First-principles data

monoclinic ZrO₂(1̄11) hydroxylated to 4.5 bridged OH groups/nm², surface Zr atom (bonded to 6 O, and to O of the adsorbate; 1.5 Å below the adsorbate-free surface's top heavy atom; one of 2 alike) beside intact adsorbed Hf(OMe)4, adsorption density 0.75 nm⁻² by HSE06 ΔSCF on r2SCAN+rVV10 geometries (remark: its lab check passed, but had no case like this; a bond of the surface opens; less sure for a transition metal in a compound) → core-level Zr 3d5/2 binding-energy shift (relative to the substrate's own line) 0.01 eV